Simulation summary

Q: What does PBEsol give for rutile TiO2 with 1 Zn for Ti and 2 interstitial H in 16 formula units (lowest arrangement found, stress-free, space group P1, the ideal rutile cell's axes a ≤ b) (remark: the same calculation in PBEsol on the r2SCAN+rVV10 structure missed its lab check; the rutile cell can't hold a distortion that may lower it)?
A: The ε_∞ along a is 6.73, the clamped-ion permittivity along the b axis is 6.80 and the ε_∞ along c is 8.04.

Task: estimate the PBEsol result for the beryllium interstitial in cubic boron nitride (in the lowest-energy configuration along its migration path) (remark: not checked against measurements).
Answer: V_rel (q = +2, E_F = VBM) 6.8 Å³ and relaxation volume at charge +2, Fermi level at the bottom of the conduction band 7.6 Å³

Q: What does r2SCAN give for an O atom (bonded to 1 Ga and 2 Zn; 3.02 Å from the defect) at interstitial H (charge -1; as a hydroxyl; nearest metals Zn at 2.3 Å, Zn at 2.4 Å, Zn at 2.6 Å, Zn at 2.7 Å and Ga at 3.0 Å) in amorphous Ga-Zn oxide (Ga:Zn = 1:2) (remark: such values missed their lab check; a learned potential made the glass; metals trap two of the electrons, and in HSE06 such forms are almost never as stable as charge +1; includes a lasting rearrangement of the glass; the sign means little, as η is near 1)?
A: The C_Q(¹⁷O) is 4.59 MHz and the η_Q is 0.93.

Task: estimate the DD-PBE0 on HSE06 geometries result for the silicon-vacancy pair (Si_Hf–V_O) in hafnium orthosilicate (space group I41/amd) (charge +1, spin 1/2, about Cs symmetry, nucleus: O with 1 Si at 1.62 Å and 2 Hf at 2.12 to 2.28 Å, 1.62 Å from the atom with the most spin, mean of 2 alike) (remark: this charge is never the stable one).
Answer: isotropic ¹⁷O HFCC -34.3 MHz, anisotropic ¹⁷O hyperfine coupling constant b (A∥ = a + 2b) -9.42 MHz, ¹⁷O NQCC -3.08 MHz and net spin within the atom's Voronoi cell 0.055 electrons

Q: What does B3LYP-D4/C-PCM with 12 explicit outer waters give for the [Hf(C2O4)2(OH)2(H2O)]²⁻ anion in water (pentagonal bipyramidal, singlet, ligand bound by 4 carboxyl O; ligand, in any protonation state: oxalate)?
A: The mean hafnium–carboxyl oxygen bond length is 2.200 Å, the Hf–O(H) bond length (avg.) is 2.068 Å, the average Hf–O_w bond distance is 2.277 Å, the number of hydrogen bonds donated to outer-sphere water molecules is 4 and the number of solute–outer water hydrogen bonds with the solute as acceptor is 8.

Task: estimate the PBEsol on HSE06 geometries result for the fluorine-titanium pair (F_O–Ti_Hf) in HZO (space group Pc) (polar orthorhombic phase, Hf and Zr in alternate (001) planes, charge -1, spin 1, on the O site with 2 Hf and 1 Zr at a mean 2.11 Å, about C1 symmetry, nucleus: Ti with 6 O at 2.16 to 2.40 Å and 1 F at 2.19 Å, part of the defect and with the most spin).
Answer: net spin within the atom's Voronoi cell 1.418 electrons

Q: What does DD-r2SCAN + one-dimensional multiphonon theory with HSE06 coupling give for the sulfur-hydrogen pair (S_O–H_i) in baddeleyite-type hafnium dioxide (on O bonded to 3 Hf at 2.08 Å on average, magnetization 1 μB per cell at charge +2 and 0 μB per cell at charge +1) (remark: it has rearranged away from the named sites; one charge is never the lowest (negative U); the host also self-traps holes; such values missed their lab check badly, and real capture can be far faster)?
A: The hole-capture cross section of the +1 charge state at room temperature, direct multiphonon process is 4.9e-19 cm².

Task: estimate the r2SCAN+rVV10 result for a short-circuited TiN(111)/ZrO2(001)/TiN(111) capacitor with a polar Pca2_1 film and Ti-terminated electrodes (8 cation planes thick, rock-salt TiN strained to fit the film, abrupt single-domain model, polarization counted from cubic fluorite, with 1/2 F added for each outermost cation at its top interface, at the bottom electrode) (remark: this method missed its lab check; a band edge is near the Fermi level in r2SCAN+rVV10, so carriers may spill into the film; electrons in the film probably pin an interface's barrier; includes any change in the interface's bonding).
Answer: ferroelectric modulation of the electron barrier height (polarisation away from minus towards the electrode) 0.62 eV

Task: estimate the r2SCAN with HSE06 band edges result for the ruthenium interstitial in silicon carbodiimide nitride (space group Aea2) (remark: a lower state may be missing; less sure for a partly filled d or f shell; an unsure finite-size correction; the host's gap may be too narrow).
Answer: charge-state transition level (+2/+1) referenced to the VBM 1.57 eV and charge-state transition level (+2/+1) under the CBM 4.20 eV

Task: estimate the r2SCAN+rVV10 result for the band of the bend of OH bonded to two Al (mixed with the bend of CH bonded to two C; the 4th highest in wavenumber of 4 such; one mode per cell) at the reacting site after the step O-H* + Hf(MeCp)2Me(OMe) → O-Hf(MeCp)2(OMe)* + CH4 on hydroxylated α-Al2O3(0001) surface with 15.3 bridging OH groups per nm² (1.4 nm² surface cell) (remark: not checked against measurements; the product may have lower forms; less sure, as it couples to atoms that were held).
Answer: infrared intensity I_⊥ (per cell, field perpendicular to the surface plane) 0.3 km/mol

Task: estimate the HSE06 result for the nickel interstitial in zinc-blende indium(III) phosphide (space group F-43m) (in the lowest-energy configuration along its migration path) (remark: the same calculation in r2SCAN missed its lab check).
Answer: minimum principal component of the elastic dipole tensor for q = 0 (positive = expansive) 0.2 eV, intermediate principal elastic dipole component, charge 0 (sign convention: positive = expansive) 0.2 eV and elastic dipole tensor, max. principal value (q = 0, > 0 for expansion) 4.1 eV

Task: estimate the r2SCAN on HSE06 geometries result for the cadmium-iron pair (Cd_Ga–Fe_Ga) in wurtzite gallium(III) nitride (space group P63mc) (charge -1, spin 5/2, about Cs symmetry, nucleus: N with 1 Fe at 1.90 Å, 2 Ga at 1.90 Å and 1 Cd at 2.19 Å, 1.9 Å from the atom with the most spin) (remark: in a test radical the isotropic part was over 25% off the all-electron value).
Answer: isotropic part of the nitrogen-14 hyperfine tensor 7.70 MHz and dipolar hyperfine coupling T of ¹⁴N (A∥ = A_iso + 2T) 0.80 MHz

Q: What does PBEsol give for the band of the Si-O stretch of O bonded to La and Si (the higher in wavenumber of 2 such; one mode per cell) at the reacting site after the step La-O-H* + Hf(NMe2)4 → La-O-Hf(NMe2)3* + HNMe2 (earlier: LaCp3 binds at O-H and loses Cp as CpH, then H2O replaces the grafted group's Cp with OH, releasing CpH (twice)) on OH-terminated α-cristobalite SiO2(101) with 4.9 single Si-OH groups per nm² (1.6 nm² surface cell) (remark: not checked against measurements; another conformer than in r2SCAN+rVV10; other bonds also changed, which the equation doesn't show; the product may have lower forms)?
A: The infrared intensity I_⊥ (per cell, field perpendicular to the surface plane) is 25 km/mol.

Task: estimate the r2SCAN+rVV10 with HSE06 band edges result for nickel on the aluminum site in Al4Sb3As (space group P-43m) (ordered structure, atoms exchanged with the bulk elements) (remark: not checked against measurements).
Answer: ΔH_f (E_F = E_VBM + E_g/2) 1.74 eV and lowest-formation-energy charge state at midgap -1 e

Task: estimate the r2SCAN on HSE06 geometries result for the germanium-hafnium pair (Ge_Zr–Hf_Zr) in monoclinic zirconium oxide (space group P21/c) (charge -1, spin 1/2, about C1 symmetry, nucleus: Zr with 7 O at 2.04 to 2.28 Å, 3.65 Å from the atom with the most spin) (remark: this charge is never the stable one; the isotropic part is numerically unsure by about 3 MHz; the isotropic part lacks core polarization; in a test radical the isotropic part was over 25% off the all-electron value).
Answer: isotropic ⁹¹Zr HFCC -6.50 MHz

Task: estimate the B2GP-PLYP-D3(BJ)//ωB97X-D3(BJ) result for the gas-phase ion-pair formation e⁻ + Se(NHMe)(NEtMe) → Se(NEtMe)⁻ + NHMe⁺ (rearranged) + e⁻ (remark: not checked against measurements).
Answer: thermochemical threshold E_th(0 K) 6.51 eV